Calculated properties

OH-terminated amorphous SiO$_{2}$ (4.1 OH nm⁻²), etch step (*O)2SiF2 + H(g) → (*O)SiHF2 + *O• (H• breaking the Si-O back bond, from the Si side; once the site has reacted with 1 HF), initial bond lengths of one Si at the site: Si–F 1.57, 1.58 Å and Si–O 1.60, 1.61 Å, 1.61 Å bond cleaved, 1.45 nm² cell
functional: HSE06-D3(BJ)//r2SCAN+rVV10 with a CCSD(T) cluster correction
remark: this method missed its lab check on barriers; a lower path may exist; one patch of a glass that a learned potential made; one site of one small amorphous model; semilocal DFT tends to lower or remove radicals' barriers; the saddle may be that of another motion; the surface is metastable, as it has a lower form
activation energy from the adsorbed state: 2.97 eV
transition-state energy relative to the separated reactants: 2.94 eV
E$_{a}$,rev: 0.98 eV
overall E$_{a}$ (max. rise from any state to a later state): 2.97 eV